DFT results

Compound & Case & Method & Remark & Result \\
\hline
amorphous Ga-Zn oxide (Ga:Zn = 1:1) & Zn atom (neighbours O at 1.88, 1.94, 1.99 and 2.17 Å; nearest metal Zn at 2.91 Å; 2.65 Å from the defect) at an O vacancy (charge +2; the missing O was bonded to 2 Ga and 1 Zn; nearest metals Zn at 2.7 Å, Ga at 2.7 Å, Ga at 3.1 Å, Zn at 3.7 Å and Ga at 3.8 Å) & r2SCAN ΔSCF & not checked against measurements; a learned potential made the glass; without the cell's charged background, about 0.2 eV higher per unit of positive charge & Zn 2p core-level binding energy shift relative to the Zn average in the defect-free film 0.21 eV \\
amorphous indium zinc oxide with an atomic In:Zn ratio of 1:1 & Zn atom (neighbours O at 1.90, 1.94 and 2.00 Å; H at 1.69 Å; nearest metal Zn at 2.88 Å; 1.69 Å from the defect) at an O vacancy holding one H (charge +1; as H on metal; the missing O was bonded to 3 In and 1 Zn; nearest metals Zn at 1.9 Å, In at 2.2 Å, In at 2.6 Å, In at 2.7 Å and Zn at 2.7 Å) & LAK ΔSCF on r2SCAN geometries & not checked against measurements; a learned potential made the glass; without the cell's charged background, about 0.2 eV higher per unit of positive charge & Zn 2p core-level binding energy shift relative to the Zn average in the defect-free film 0.27 eV \\
InGaZnO$_4$ with an amorphous structure & Zn atom (neighbours O at 1.94, 1.99 and 2.12 Å; H at 1.54 Å; nearest metal Zn at 3.05 Å; 1.54 Å from the defect) at an O vacancy holding one H (charge -1; as H on metal; the missing O was bonded to 2 Ga and 2 Zn; nearest metals Zn at 2.0 Å, Ga at 2.0 Å, Zn at 2.0 Å, Ga at 2.4 Å and Zn at 3.3 Å) & LAK ΔSCF on r2SCAN geometries & not checked against measurements; a learned potential made the glass; metals trap two of the electrons, and in HSE06 such forms are almost never as stable as charge +1; without the cell's charged background, about 0.2 eV higher per unit of positive charge & Zn 2p core-level binding energy shift relative to the Zn average in the defect-free film -0.03 eV \\
amorphous indium zinc oxide with an atomic In:Zn ratio of 1:3 & Zn atom (neighbours O at 1.93, 2.00, 2.03 and 2.08 Å; nearest metal Zn at 2.78 Å; 2.78 Å from the defect) at interstitial H (charge +1; as a hydroxyl; nearest metals Zn at 2.3 Å, In at 2.5 Å, Zn at 2.7 Å, Zn at 2.7 Å and Zn at 2.8 Å) & LAK ΔSCF on r2SCAN geometries & not checked against measurements; a learned potential made the glass; includes a lasting rearrangement of the glass; without the cell's charged background, about 0.2 eV higher per unit of positive charge & Zn 2p core-level binding energy shift relative to the Zn average in the defect-free film -0.11 eV \\
amorphous In-Ga-Zn oxide (In:Ga:Zn = 3:1:1) & Zn atom (neighbours O at 1.92, 1.98 and 2.00 Å; H at 1.68 Å; nearest metal In at 2.79 Å; 1.68 Å from the defect) at interstitial H (charge -1; as H on metal; nearest metals Zn at 1.7 Å, In at 1.9 Å, Zn at 2.5 Å, Ga at 3.0 Å and In at 3.1 Å) & HSE06 ΔSCF on r2SCAN geometries & not checked against measurements; a learned potential made the glass; usually not the lowest form at this charge; without the cell's charged background, about 0.2 eV higher per unit of positive charge & Zn 2p core-level binding energy shift relative to the Zn average in the defect-free film 0.17 eV \\
amorphous gallium zinc oxide with an atomic Ga:Zn ratio of 5:1 & Zn atom (neighbours O at 1.90, 1.96, 1.97, 2.13 and 2.29 Å; nearest metal Ga at 3.16 Å), quenched sample no. 2, free of defects & LAK ΔSCF on r2SCAN geometries & not checked against measurements; a learned potential made the glass & Zn 2p core-level binding energy shift relative to the Zn average in the defect-free film -0.46 eV \\
amorphous InGaZn$_4$O$_7$ with an amorphous HfO$_2$ overlayer & Zn atom (bonded to 4 O at 1.91 to 2.09 Å; 2.5 Å into the amorphous InGaZn4O7 from the interface) in a stack & PBEsol ΔSCF on HSE06 geometries & atoms' shifts narrowly missed their lab check; one small model of the interface & Zn 2p BE shift (reference: mean peak position inside the amorphous InGaZn$_4$O$_7$ film) -0.36 eV; Zn 2p binding-energy shift in the initial-state approximation, referenced to the mean line inside the amorphous InGaZn$_4$O$_7$ layer -0.36 eV; final-state screening component of the Zn 2p XPS shift from the mean line in the bulk-like region of the amorphous InGaZn$_4$O$_7$ 0.00 eV \\
amorphous 1:3:6 indium-gallium-zinc oxide & Zn atom (neighbours O at 1.87, 1.96 and 1.98 Å; H at 1.77 Å; nearest metal Zn at 2.91 Å; 1.72 Å from the defect) at an O vacancy holding one H (charge +1; as H on metal; the missing O was bonded to 1 Ga and 3 Zn; nearest metals Zn at 1.7 Å, Zn at 1.9 Å, Zn at 2.2 Å, Ga at 2.9 Å and Zn at 2.9 Å) & r2SCAN ΔSCF & not checked against measurements; a learned potential made the glass; without the cell's charged background, about 0.2 eV higher per unit of positive charge & Zn 2p core-level binding energy shift relative to the Zn average in the defect-free film 0.14 eV \\
amorphous InGa$_3$Zn$_2$O$_8$ with an amorphous HfO$_2$ overlayer & Zn atom (bonded to 4 O at 1.89 to 2.12 Å; 6.2 Å into the amorphous InGa3Zn2O8 from the interface) in a stack & r2SCAN ΔSCF on HSE06 geometries & atoms' shifts narrowly missed their lab check; one small model of the interface & Zn 2p BE shift (reference: mean peak position inside the amorphous InGa$_3$Zn$_2$O$_8$ film) 0.31 eV \\
amorphous 1:3:2 indium-gallium-zinc oxide & nearest metal to an H on metal at an O vacancy holding one H (charge -1; with two electrons trapped on metals) & r2SCAN ΔSCF & not checked against measurements; a learned potential made the glass; without the cell's charged background, about 0.2 eV higher per unit of positive charge; some sites may ionize in a larger cell; some sites aren't minima in HSE06; some sites include a lasting rearrangement of the glass; most sites are probably less stable than at charge +1 & average Zn 2p binding energy shift for 6 sites occupied by Zn, with respect to the Zn average in the defect-free film -0.03 eV; lowest Zn 2p binding energy shift among 6 Zn sites with respect to the Zn average in the defect-free film -0.33 eV; shift in Zn 2p core-electron binding energy (ΔCEBE) from the Zn average of the film without defects, maximum of 6 zinc sites 0.20 eV \\
B4 zinc monoxide & Zn$_\text{i}$, charge +2, atom: Zn with 6 O at 2.03 to 2.33 Å and 6 Zn at 2.42 to 2.68 Å, part of the defect & HSE06 ΔSCF on r2SCAN geometries & such values missed their lab check, which had only other elements & Zn 2p core-level binding energy shift from the defect-free crystal 2.20 eV \\
amorphous gallium zinc oxide with an atomic Ga:Zn ratio of 2:1 & Zn atom (with a share of the trapped electrons; neighbours O at 1.94 and 2.04 Å; nearest metal Zn at 2.33 Å; 2.61 Å from the defect) at interstitial H (charge -1; as a hydroxyl; nearest metals Zn at 2.4 Å, Zn at 2.5 Å, Zn at 2.6 Å, Zn at 2.8 Å and Ga at 2.8 Å) & HSE06 ΔSCF on r2SCAN geometries & not checked against measurements; a learned potential made the glass; metals trap two of the electrons, and in HSE06 such forms are almost never as stable as charge +1; includes a lasting rearrangement of the glass; without the cell's charged background, about 0.2 eV higher per unit of positive charge & Zn 2p core-level binding energy shift relative to the Zn average in the defect-free film -0.36 eV \\